Simulation summary

Be on the Sn site (Be_Sn) in Mn₃Sn (P6₃/mmc) (site fraction 1/6) was studied in GGA-PBEsol, where its length of lattice vector a equals 5.278 Å, its unit-cell parameter c equals 4.204 Å, its mean dopant–neighbour distance over the 12 closest atoms equals 2.537 Å and its atomic volume change ΔΩ/Ω0 equals -4.276 %.

the (10-10) SrPt₃Si₂ surface (P6₃/mmc) (film thickness 10.9 Å) was studied in r2SCAN+SOC, where its DOS within ~0.2 eV of EF equals 0.467 states/eV per atom.

A sheet of Ca2SCl2 (R-3m) (3 layers) was studied in HSE06+D3, where its mean nearest-neighbour (NN) spacing equals 2.758 Å, its separation of the outermost nuclei along the surface normal equals 24.31 Å and its average layer spacing d_avg equals 9.110 Å.

Au substituting for Ni in inverse spinel NiFe2O4 (Imma) (1 in 4) was studied in r2SCAN+rVV10 (remark: doubtful: it includes the strain energy of another functional's geometry), where its substitution energy equals 3.9 eV.